Formula; System; Theory; Remark; Result
Sn-doped Pbcn HfO2 (25 cat.% Sn); σ = 0, single SQS configuration, Hf24Sn8O64; r2SCAN+rVV10; -; volume per cation site 36.18 Å³
interstitial H segregated to the B20 CoSi(001)/TiN(111) interface with N termination of the TiN; one solute atom per 1.15 nm², with TiN strained 1.5% and -2.4% to fit a 6:15 surface-cell match at 0° rotation; RPBE; "not checked against measurements; an idealized interface, with no sites tried inside the TiN; the host has moments that may be an artifact; the interface was relaxed in a higher electronic state"; segregation energy from an interstitial site in bulk CoSi (negative if bound) (most stable site) -0.86 eV